DFT results

formula; case; method; remark; result
amorphous oxide with a metal composition of In:Ga:Zn = 10:1:1; O atom (neighbours Zn at 1.97 Å (which has 4 O), In at 2.13 Å (6 O), Ga at 2.15 Å (5 O), In at 2.21 Å (5 O)), defect-free, quenched sample 2, 1 eV broadening, energy scale calibrated to ZnO's measured peak; r2SCAN with half a core hole; "not checked against measurements; a learned potential made the glass"; "maximum cross-section σ_max of the 1st of 3 O K-edge absorption peaks 1.16 Mb; oxygen K-edge photoabsorption cross section at peak 2 of 3 1.00 Mb; σ_peak (O K-edge XAS, peak 3 of 3) 0.87 Mb"
amorphous Ga-Zn-O with Ga:Zn = 5:1; O atom (bonded to 3 Ga at 1.84 to 1.96 Å) (the lower in coupling of 2 such), defect-free, quenched sample 2; DFT-r2SCAN; "such values missed their lab check; a learned potential made the glass"; "C_Q(¹⁷O) 4.67 MHz; asymmetry parameter of the nuclear quadrupole interaction 0.36"
N on O's site in amorphous InGaZnO4 of low density (5.24 g/cm³); at an O site originally bonded to Zn at 2.00 Å, In at 2.04 Å, In at 2.05 Å; HSE06 (relaxed in HSE06); "a learned potential made the glass; not checked against measurements, and a related check on crystals missed; one site in one model"; correlation energy U including structural relaxation -0.28 eV
surface step C2H5* + O* → C2H4* + OH* on the (10-11) face of ruthenium; -; r2SCAN+rVV10//rev-vdW-DF2; "the same calculation in rev-vdW-DF2 missed its lab check; a lower path, on which other bonds change too, may exist"; energy barrier measured from the isolated adsorbed reactants 1.19 eV